First-principles data

monoclinic KTaOCl4 (space group No. 5) was studied in G0W0 from HSE06, where its minimum direct energy gap E_g from HSE06-based G₀W₀ equals 5.93 eV and its excess of the smallest direct quasiparticle bandgap over the fundamental one in one-shot GW from HSE06 equals 0.04 eV.